First-principles data

Within r²SCAN, GdSeO3Cl in Pnma, no. 62 is found to have a max. atomic spin moment m_s of 6.914 Bohr magnetons.
Within r²SCAN, Lu_Pd in delta-Pd2Al3 (1 in 12) is found to have a lattice parameter a of 4.264 angstrom, a unit-cell parameter c of 5.251 angstrom, an average of the 11 shortest interatomic distances from the doping site of 2.925 angstrom and a relative change in volume per atom of 4.088 %.
Within r²SCAN0, Li_Ge in thortveitite-type scandium digermanate (25% Li) is found to have a calculated HOMO-LUMO gap of 3.124 eV, a total magnetization of the cell of 3 Bohr magnetons and a max. atomic spin moment m_s of 0.720 Bohr magnetons.
YNpH4 in P4/mmm, no. 123 was studied in GGA-PBEsol (remark: doubtful: the average over energy may be far from the value at the Fermi level itself, and can even change the other way), where its density of states within about 0.4 eV of the Fermi energy equals 0.831 states/eV per atom.
Within r²SCAN, a slab cut parallel to the (110) plane of FePd2Zn (about 8 Å thick, with In for the outermost Zn) is found to have a max. atomic spin moment m_s of 3.304 Bohr magnetons.
Within r²SCAN, Sb_Zn in Zn4P6N12O in I-43m, no. 217 (1 in 8) is found to have a calculated widest gap in the density of states around E_F of 2.478 eV and a calculated HOMO-LUMO gap of 0.000 eV.
Within r²SCAN, the SrAs(11-20) surface in P-6m2, no. 187 (14.4 Å film) is found to have a surface formation energy of 0.82 J m-2.
the MgAg3Ga3(0001) surface in R-3, no. 148 (10.4 Å film) was studied in r²SCAN, where its workfunction equals 4.46 eV.
Within r²SCAN, V_Cr^0 (site 2 of 2) in Cr2NbMoN4 in P3m1, no. 156 (32-atom cell) (remark: doubtful: the cells may be in different spin or electronic states, so their differences needn't come from the stated change) is found to have a density of states within about 0.4 eV of the Fermi energy of 0.308 states/eV per atom and a total magnetization of the cell of 6.245 Bohr magnetons.
V_Ti^0 (next to 1 Sn and 11 Ti) in Ti8Sn in I4/mmm, no. 139 (27-atom cell) was studied in BEEF-vdW, where its density of states within about 0.4 eV of the Fermi energy equals 1.411 states/eV per atom.
the PbSnTe2(11-20) surface in R3m, no. 160 (8.8 Å film) was studied in r²SCAN, where its surface formation energy equals 0.28 J m-2.
Within HSE, NbSi4C5 in I-4m2, no. 119 is found to have a density of states within about 0.4 eV of the Fermi energy of 0.226 states/eV per atom.